First-principles data

AlNi (Pm-3m), substitutional vanadium impurity at the nickel site by DFT (PBEsol) (remark: not checked against measurements) -> formation energy relative to the most stable V site in the extreme Ni-rich limit, where a native defect has zero formation energy 1.68 eV, formation energy relative to the most stable V site in the extreme Al-rich limit, where a native defect has zero formation energy 0.00 eV, ΔE<sub>f</sub> relative to the most stable V site (midpoint chemical potentials) 0.69 eV
AlRu (Pm-3m), substitutional vanadium impurity at the aluminum site by DFT (r2SCAN) (remark: not checked against measurements) -> formation energy relative to the most stable V site in the extreme Ru-rich limit, where a native defect has zero formation energy 0.00 eV, formation energy relative to the most stable V site in the extreme Al-rich limit, where a native defect has zero formation energy 0.00 eV, ΔE<sub>f</sub> relative to the most stable V site (midpoint chemical potentials) 0.00 eV
CoSi<sub>2</sub> (Fm-3m), substitutional vanadium impurity at the cobalt site by DFT (PBEsol) (remark: not checked against measurements) -> formation energy relative to the most stable V site in the extreme Co-rich limit, where a native defect has zero formation energy 2.78 eV, formation energy relative to the most stable V site in the extreme Si-rich limit, where a native defect has zero formation energy 1.92 eV, ΔE<sub>f</sub> relative to the most stable V site (midpoint chemical potentials) 2.35 eV